Computed values

corundum (Al$_{2}$O$_{3}$), Al vacancy defect next to the H interstitial, q = -1, S = 1/2, approximately C1 symmetry by DD-PBE0 on HSE06 geometries → net spin on all the Al atoms -0.01 electrons, net spin on all the H atoms 0.01 electrons, net spin on all the O atoms 1.01 electrons